{"formula": "amorphous InGaZnO4 with a low mass density of 4.75 g cm⁻³", "case": "In atom (bonded to 5 O; 3.76 Å from the defect) at an O vacancy holding one H (charge -1; as H on metal; the missing O was bonded to 2 In and 1 Ga; nearest metals Ga at 1.9 Å, In at 2.0 Å, In at 3.1 Å, Zn at 3.1 Å and In at 3.8 Å)", "xc": "HSE06 on r²SCAN geometries", "remark": "such values missed their lab check, which had only other elements; a learned potential made the glass; it may ionize in a larger cell; metals trap two of the electrons, and in HSE06 such forms are almost never as stable as charge +1", "¹¹⁵In NMR quadrupolar coupling parameter C_Q [MHz]": -138}